First-principles data

beta-Ga2O3 (#12), complex formed by a S-for-O substitution and the O vacancy (S_O–V_O), charge +2, on the O site with 4 Ga at 1.87 to 2.07 Å and the O site with 3 Ga at 1.84 to 1.94 Å, atom: Ga with 4 O at 1.84 to 2.16 Å and 1 S at 2.23 Å, 2.2 Å from the defect by r2SCAN => Bader charge of Ga (ground state) 1.81 e, change in the Bader charge of Ga (from the perfect crystal) -0.19 e